DFT results

Compound  Case  Theory  Density of states within about 0.4 eV of the Fermi level [states/eV per atom]
θ-tantalum mononitride  neutral Ta vacancy (V$_\text{Ta}$), 36 atoms/cell  GGA-PBE  0.197